PdSn3Sr (I4mm, #107), neutral antisite Sn on the Pd sublattice (SnPd), 25-atom cell, from the pure elements
functional: r2SCAN+SOC
remark: doubtful: it includes the strain energy of another functional's geometry
formation energy E_f: 2.55 eV

Be4Cd2SSe5 (P1, #1)
functional: HSE06 hybrid DFT
average volume per atom: 19.8 Å3/atom

(11-20)-oriented BaH4Ti surface (R-3m, #166), 5.2 Å film
functional: r2SCAN meta-GGA
surface energy γ: 0.06 J m⁻²

C3Mo2W4 (Cm, #8)
functional: r2SCAN meta-GGA
shortest interatomic distance: 2.093 angstrom

Cs2Li4AsSb (Pmm2), neutral Cs vacancy (16-fold site), 32-atom cell, from the pure elements
functional: DFT (PBEsol)
formation energy E_f: 1.64 eV

Tl3ClBr2 (Immm), (100) surface, 11.5 Å film
functional: r2SCAN+rVV10
conduction band minimum below the vacuum level: 3.23 eV

(110)-oriented Ir5W4Zn surface (P4/mmm, #123), 7.8 Å film
functional: r2SCAN+SOC
work function Φ: 4.92 eV

(110)-oriented CuIn4Pd5 surface (P4/mmm, #123), 6.8 Å film
functional: SOGGA
remark: doubtful: it includes the strain energy of another functional's geometry
surface energy γ: 1.17 J m⁻²